## La2 Mg1 S3 (No. 164)
r²SCAN results
compression modulus: 78 GPa

## La3 O1 Y1 (No. 221)
r2SCAN+rVV10 results
Fermi-level density of states: 0.72 per eV per atom